Calculated properties

MgMnCu₄ (F4̄3m) was studied in r²SCAN, where its d ln μ/d ln V of the magnetic moment μ equals 0.24 and its B equals 114 GPa.
LiPd₂O₄ (Imma) was studied in r²SCAN, where its electron density-of-states effective mass equals 1.4 m0, its effective density of states for electrons at T = 300 K equals 4.3e+19 per cm³, its energy separation to the next conduction band of the same spin equals 0.00 eV, its mh* equals 6.9 m0, its hole density-of-states effective mass equals 6.8 m0 and its NV (300 K) equals 4.4e+20 per cm³.
MnFe₄SiB₂ (I4/mcm) was studied in r²SCAN, where its bulk modulus K equals 207 GPa.
Within r²SCAN, YAlSi (I4₁md) is found to have a L* of 78, a redness (a*) of -1, a CIELAB b* of 10 and a CIELAB chroma C* of 10.
TiW (Cmmm) was studied in r²SCAN, where its Bader partial charge averaged over Ti sites equals 1.02 e and its Bader partial charge averaged over W sites equals -1.02 e.
Within r²SCAN, Y₃Cu₄P₄O₂ (I4/mmm) is found to have a ρλ along the worst axis of 353 ×10⁻¹⁶ Ω m².
Sc₂ZrNbO (P4/mmm) was studied in r²SCAN, where its O 2p orbital occupancy per atom equals 4.9 and its occupied O 2p band centre relative to EF equals -6.52 eV.
La₂CoCu (P2₁/m) was studied in r²SCAN, where its elastic stiffness C46 equals 1.9 GPa.
TlZnBe₃F₉ (P6̄c2) was studied in r²SCAN, where its E(VB) − E(VB−1) equals 0.00 eV.
Within r²SCAN shifted to the HSE06 gap, Ag₃AuSe₂ (R32) is found to have a theoretical absorption edge offset above Eg of 0.61 eV, a direct-transition absorption onset at α = 10 × 10⁴ cm⁻¹ of 1.89 eV, a direct absorption coefficient at 589 nm of 15 per μm and an ideal solar cell efficiency η (thickness L = 0.5 μm, direct absorption) of 11.5 %.
Within r²SCAN + SOC, Na2Ti3O7 (P21/m) is found to have a SOC-induced valence-band spin splitting of 0.00 meV, an α (VB spin splitting) of 0.00 eV Å, a conduction-band spin splitting Δc of 0.00 meV and a conduction-band spin-splitting coefficient α of 0.00 eV Å.
TaZn₂Al₅ (C2/m) was studied in r²SCAN (remark: elastically unstable), where its elastic stiffness C44 equals -41.1 GPa, its elastic stiffness C55 equals 54.0 GPa, its elastic stiffness C66 equals 44.0 GPa, its elastic stiffness C15 equals -38.9 GPa, its elastic stiffness C25 equals -0.9 GPa and its elastic stiffness C35 equals -20.0 GPa.
C₁₂H₁₂F₈I₂N₂ (P2₁/c) was studied in r²SCAN+rVV10, where its C 2p orbital occupancy per atom equals 2.5, its band center ε_2p − E_VBM of occupied C states equals -4.68 eV, its H 1s orbital occupancy per atom equals 0.7, its band center ε_1s − E_VBM of occupied H states equals -4.12 eV, its N 2p orbital occupancy per atom equals 3.6 and its band center ε_2p − E_VBM of occupied N states equals -2.41 eV.
NaPdUSe₃ (Cmcm) was studied in r²SCAN, where its hole effective mass along the a axis equals 1.7 m0 and its hole effective mass along [001] equals 2.6 m0.
TlCdCoCl₅ (C2/c) was studied in r²SCAN+U+rVV10, where its magnetic moment equals 0.00 μB per atom.
Within r²SCAN shifted to the HSE06 gap, NdPS₄ (I4₁/acd) is found to have a refractive index at 589 nm (E ⊥ c) of 2.42 and a refractive index nc at 589 nm of 2.46.